vacancy left by removing one Si atom from the Si-terminated (001) surface of MnP-type PdSi, lowest-energy termination, no surface reconstruction / r2SCAN meta-GGA (remark: not checked against measurements; its lowest form is 2 × Si vacancy plus Si adatom; a lower path may exist; a lower form of the defect may exist; may depend on the cell's size; may not be converged with the cell's size; this ideal face wouldn't be stable in equilibrium) / Vineyard attempt frequency (across [010]): 76 THz / magnitude of the saddle's imaginary frequency (across [010]): 3.1 THz
the gas-phase protolysis Nb(N(CH3)2)5 + CH3CH(CH3)OH → Nb(CH3CH(CH3)O)(N(CH3)2)4 + HN(CH3)2 / PW6B95-D3(BJ)//ωB97X-D3(BJ) (remark: the same calculation in ωB97M-V missed its lab check on transition metals' reaction enthalpies) / reaction enthalpy at 298 K: -56.8 kJ/mol
capacitor at V = 0 (film: wurtzite Al0.67Sc0.33N (0001), both electrodes: TiN (111) with Ti termination), 8 cation planes thick, ordered alloy with zigzag chains of the rarer cation, rock-salt TiN strained to fit the film, abrupt single-domain model, with Hf in place of all the outermost cations at its top interface / PBEsol on r2SCAN+rVV10 geometries (remark: not checked against measurements; the electrode is strained by up to 5.6%; such voltages were far off in lab checks, mostly with the wrong sign) / built-in voltage (top electron barrier minus bottom, at zero displacement field): -0.30 V
amorphous In-Ga-Zn-O (In:Ga:Zn = 1:4:1), Zn atom (bonded to 4 O; to 5 O without the defect; 2.07 Å from the defect) at an O vacancy holding two H (charge 0; as two H on metals; the missing O was bonded to 1 In, 1 Ga and 1 Zn; nearest metals Ga at 1.7 Å, Zn at 2.1 Å, In at 2.3 Å, Ga at 3.3 Å and Ga at 3.7 Å) / LAK on r2SCAN geometries (remark: such values missed their lab check; a learned potential made the glass; the sign means little, as η is near 1) / quadrupole coupling C_Q of ⁶⁷Zn: -8.0 MHz
the reaction HCOOH* → COOH* + H* on Ru(10-15) precovered with 1.2 chd per nm², 1.69 nm² cell, chd: 1,3-cyclohexadiene / harmonic transition-state theory on rev-vdW-DF2 (remark: this method missed its lab check on clean surfaces' barriers; the saddle is mainly another motion than the bond's breaking) / log10 of the forward rate constant in s⁻¹ (200 °C): 11.8 / log10 of the forward rate constant in s⁻¹ (300 °C): 12.0 / log10 of the forward rate constant in s⁻¹ (400 °C): 12.2 / log10 of the backward rate constant in s⁻¹ (300 °C, per site at unit coverages): 5.3
diffusion of the interstitial O along the coincidence interface of tetragonal MoSi2(110) with Ru(0001), matched at 7:19 surface cells, rotated by 4.2°, Ru strained by 1.6% and 1.3% / r2SCAN meta-GGA (remark: this method missed its lab check; an idealized interface) / segregation energy from the same defect in bulk MoSi2 (negative if bound): -1.77 eV
interstitial O near the interfaces of the Si(001)/SiO2/HfO2 stack, interface 1 (upper (001) face of Si, against SiO2), 0.6 Å deep in Si, 2 bonded Si neighbours when charged 0, 2 when charged -2 / TASK (remark: one site in one model; one charge is only metastable; its rebonding leaves an atom further out short of a bond; the defect moves or rebonds away from this site; not converged with the cell's size; its depth differs with its charge; the same calculation in HSE06 missed its lab check) / transition level above valence band of Si (0/-1): 3.15 eV / transition level above valence band of Si (0/-2): 2.13 eV
cubic boron nitride (F-43m), pair made of C at the B position and C at the B position (C_B–C_B), charge +1, spin 1/2, about Cs symmetry, nucleus: C with 3 N at 1.45 Å, part of the defect and with the most spin / r2SCAN on HSE06 geometries / net spin on the atom (in its Voronoi cell): 0.613 electrons
LaF3(0001), ligand transfer F* + TiCl4 → Cl* + TiFCl3, which hands Cl to a top La atom (originally bonded to 9 F; already with 1 Cl in place of as many F), 1.33 nm² cell / r2SCAN+rVV10 (remark: this method missed its lab check on barriers; a lower path may exist; other bonds change too) / activation barrier (from the adsorbed state): 0.44 eV / transition-state energy (relative to the separated reactants): -0.84 eV / reverse barrier (from the adsorbed products): 0.76 eV / overall barrier (largest rise from any state to a later one, desorption included): 1.26 eV
the reaction Ti(N(CH3)2)* + H* → Ti* + HN(CH3)2* on Si/Ti-terminated Ti5Si3(0001) / r2SCAN+rVV10//rev-vdW-DF2 (remark: this method puts whole depositions too far uphill; run without spin, with rev-vdW-DF2's change with spin added; the program warned about an electronic state) / reaction energy (each species adsorbed separately): 1.66 eV
amorphous In-Ga-Zn-O (In:Ga:Zn = 2:1:1), In atom (neighbours O at 2.12, 2.15, 2.16, 2.17, 2.32 and 2.43 Å; nearest metal Ga at 3.02 Å; 4.3 Å from the defect) at an O vacancy holding one H (charge 0; as H on metal; the missing O was bonded to 3 In and 1 Zn; nearest metals In at 2.0 Å, In at 2.1 Å, In at 2.4 Å, Zn at 2.5 Å and Zn at 3.5 Å) / r2SCAN meta-GGA (remark: a learned potential made the glass; it may ionize in a larger cell; this form is never the stable one in HSE06) / net s spin on the atom (in its PAW sphere): 0.005 electrons / net p spin on the atom (in its PAW sphere): 0.000 electrons / net d spin on the atom (in its PAW sphere): 0.000 electrons
cubic carbon (Fd-3m), C interstitial at the interstitial-type Frank partial dislocation, Burgers vector 1/3⟨111⟩, line along ⟨110⟩, fault plane (111), core structure: 5/7 ring, with every atom fourfold, one defect per 10.1 Å of line / HSE06 on r2SCAN geometries (remark: not checked against measurements) / transition level above the bulk valence band (+1/0, in the bulk): 1.13 eV / transition level above the bulk valence band (0/-1, in the bulk): 4.22 eV
β-trisilicon tetranitride (P63/m), pair made of Mg at the Si position and Ti at the Si position (Mg_Si–Ti_Si), charge -1, spin 1/2, about C1 symmetry, nucleus: Si with 4 N at 1.72 to 1.74 Å, 1.74 Å from the atom with the most spin, the lower in isotropic coupling's size of 2 such / DD-PBE0 on HSE06 geometries (remark: the isotropic part lacks core polarization) / isotropic ²⁹Si hyperfine coupling a: 28.1 MHz / axial ²⁹Si hyperfine coupling b (A∥ = a + 2b): 0.41 MHz
bixbyite diindium trioxide, pair made of N at the O position and Ti at the In position (N_O–Ti_In), charge +2, C1 symmetry, local vibrational mode: the 2nd highest of 2 / r2SCAN meta-GGA (remark: its lab check passed, but had no case like this; may lie within the host's longitudinal optical band) / isotope shift of the harmonic wavenumber (¹⁵N in place of ¹⁴N at the defect's N): -9.7 cm-1
Cl-terminated Ge(100)-(2×1) (one Cl per dimer atom), one impact of a neutral 25 eV Ar atom, normal incidence aimed 0.71 Å from one Ge and 1.29 Å from another, these lying 2.6 Å and 4.0 Å below the top respectively, slab at 0 K, host's highest atom as depth zero with negative values above it / r2SCAN molecular dynamics (remark: one trajectory, not a mean) / depth of the projectile (at 1.2 fs): -4.85 Å / depth of the projectile (at 7.1 fs): -4.20 Å / depth of the projectile (at 13 fs): -3.55 Å / depth of the projectile (at 19 fs): -2.90 Å / depth of the projectile (at 25.2 fs): -2.25 Å / depth of the projectile (at 31.4 fs): -1.61 Å
an O vacancy near the interface of amorphous Al2O3 on SnO(001), 1.5 Å into the amorphous Al2O3 from interface 2, at a site bonded to 3 Al / HSE06+D3(BJ) (remark: one site in one model; one charge is only metastable; a lower structure may be missing; this method missed its lab check) / transition level above valence band of amorphous Al2O3 (+2/0): 3.00 eV / transition level below conduction band of amorphous Al2O3 (+2/0): 2.44 eV
the gas-phase protolysis Ru(NH2)F4 + NH3 → Ru(NH2)2F3 + HF / ωB97M-V//ωB97X-D3(BJ) / Eckart tunneling factor at the highest transition state (100 °C): 1 / Eckart tunneling factor at the highest transition state (200 °C): 1 / Eckart tunneling factor at the highest transition state (300 °C): 1 / Eckart tunneling factor at the highest transition state (400 °C): 1
reaction in which HO2⁻ in water oxidizes the silicon–silicon bond of the Si model cluster SiH2(SiH3)-SiH3, 6 extra explicit H2O, [etchant] = 1 M, multistep oxidation pathway / B3LYP-D4/C-PCM (remark: this method missed its lab check) / Gibbs energy rise at 25 °C (between the two points that set ωB97M-V's barrier): 63.6 kJ/mol
complex-formation equilibrium Au(C3H3O4)(OH)(H2O)2⁺ + C3H2O4²⁻ = Au(C3H2O4)2⁻ + 3 H2O in aqueous medium, ligand, in any protonation state: malonate / LC-ωPBE-D3(BJ)/SMD//B3LYP-D4 with no outer waters (remark: the same calculation in ωB97M-V/SMD missed its lab check; the method's mean absolute error on like measurements is 10.4 log units) / log10 of the binding constant at 25 °C: 29.9
reaction Si3H8* → SiH3SiHSiH3* + H* on Si-terminated IrSi(011) (axes b < a < c) precovered with 4.4 PF3 per nm², cell cross-section 1.57 nm^2 / harmonic transition-state theory on rev-vdW-DF2 (remark: this method missed its lab check on clean surfaces' barriers; an adsorbate has partly split) / log10 of the backward rate constant in s⁻¹ (300 °C, per site at unit coverages): -3.8
hydrogen atom adsorbed on Al/Ni-terminated NiAl (110) with a prior H coverage of 10.7 per nm², cell cross-section 0.94 nm^2 / rev-vdW-DF2 / net Bader charge on the adsorbate: -0.59 e / work function change on adsorption: 0.01 eV / highest harmonic wavenumber of the adsorbate: 1365 cm-1
near-interface Ga vacancy with 3 added H in an amorphous SiO2/amorphous InGaZnO4 stack, 2.6 Å from interface 1 on the amorphous InGaZnO4 side / HSE06 hybrid DFT (remark: one site in one model; the passivant doesn't stay bonded at the defect) / net spin moment (charge state +5): 1 μB / largest Hirshfeld spin of one atom, on O (charge state +5): 0.47 μB
tetragonal niobium monoarsenide (I41md), self-supporting film (orientation (112), thickness 0.68 nm), asymmetric slab of 6 atomic layers, ordered O adlayer of 3.2 atoms/nm² on the Nb-terminated top surface, T = 300 K, transport along [1-10] / PBEsol on rescaled r2SCAN geometries (remark: not checked against measurements; functionals differ widely on its moments) / ballistic conductance per width: 1.76 G₀/nm / ballistic conductance per cross-sectional area: 0.202 ×10¹⁵ S/m² / ratio to the bulk's ballistic conductance per area: 3.29 / ratio to the bulk's conductivity (at the same constant relaxation time): 0.921 / ratio to the clean film's ballistic conductance (along the same crystal direction): 0.494
tungstenite (tungsten(IV) sulfide) (P63/mmc), pair made of C at the S position and Mo at the W position (C_S–Mo_W), 2H polytype, at the measured lattice, charge 0, Cs symmetry, local vibrational mode: the highest of 5 / r2SCAN meta-GGA / harmonic wavenumber: 667 cm-1 / harmonic wavenumber (¹³C in place of ¹²C at the defect's C): 642 cm-1
polar orthorhombic (Pca21) ZrO2 with La on 6.25% of the cation sites and Nb on 6.25% of the cation sites, uniform cation-plane-crossing switching path through Pbcm (oxygen crosses), (001) film, ε_biax = +2%, one quasirandom Zr28La2Nb2O64 cell / r2SCAN+rVV10 (remark: not checked against measurements) / switching barrier: 135.9 meV per formula unit / energy of the reversed state relative to the start, with the dopants left in place: 0.9 meV per formula unit / spontaneous polarization (half the charge switched along c): 72.7 μC/cm²
clean silicon (111)-2×2 with adatoms, band of the Si-B stretch of BH3 bonded to Si (one mode per cell) at the reacting site after the step B2H6(g) → BH3* + BH3(g) (at an adatom and the nearest rest atom (bare Si and bare Si)), supercell cross-section 1.5 nm² / DFT (PBEsol) (remark: the product may have lower forms) / harmonic wavenumber: 557 cm-1
TS2 of aqueous HF/H3O⁺ etching of the Si-N bond in Si(NH2)3-NHSi(OH)3, a silicon nitride cluster, 3 further explicit waters, etchant at 1 mol/L, its parts already together, associative path; at this point: Si-O forms / B3LYP-D4/C-PCM / magnitude of the imaginary frequency: 51 cm-1 / angle between the forming bond and the bond to the leaving group: 173 degrees
wurtzite GaN (P63mc), Mn on Ga's site next to Zn on Ga's site, charge 0, spin 3/2, about Cs symmetry, nucleus: Ga with 4 N at 1.91 to 2.00 Å, 3.2 Å from the atom with the most spin, mean of 2 alike / PBEsol on HSE06 geometries / quadrupole coupling eQVzz/h of ⁶⁹Ga: 16.0 MHz / net spin on the atom (in its Voronoi cell): 0.013 electrons
F adatom adsorbed above the outer S atomic plane of free-standing monolayer Janus 2H-WSSe / HSE06 hybrid DFT (remark: such sites, shapes and spins missed their lab check) / net spin moment (charge +1): 0.0 μB / distance from the F atom to its nearest neighbour, S (charge +1): 1.59 Å / height of the F atom above the sheet's outer atomic plane (charge +1): 1.41 Å / Bader charge of the F atom (charge +1): -0.67 e / net spin moment (charge 0): 1 μB / distance from the F atom to its nearest neighbour, S (charge 0): 1.85 Å
bare (111)-oriented Ir, band of the symmetric C-H stretch of CH2 bonded to C and Zn (one mode per cell) at the reacting site after the step ZnEt2 → ZnEt* + Et*, supercell cross-section 1.0 nm² / r2SCAN+rVV10 (remark: not checked against measurements; noisy force constants; the product may have lower forms) / infrared intensity (per cell, field normal to the surface): 1.3 km/mol
non-crystalline Ga2O3, O atom (bonded to 3 Ga at 1.82 to 2.00 Å), sample 5, generated by quenching, no defect introduced / LAK on r2SCAN geometries (remark: such values missed their lab check; a learned potential made the glass) / quadrupole coupling C_Q of ¹⁷O: 5.66 MHz
Ti(0001) (clean surface), ordered monolayer of the amine C8H19N (R-NH2 → RNH2*, R = octyl), molecular coverage 3.85 nm⁻², 2 per periodic cell / r2SCAN+rVV10 on rev-vdW-DF2 geometries (remark: not checked against measurements; r2SCAN+rVV10's magnetism here may be an artefact; without spin, though the layer may be magnetic) / reaction energy per molecule (from the uncoated surface and the gas, negative if favourable): -1.88 eV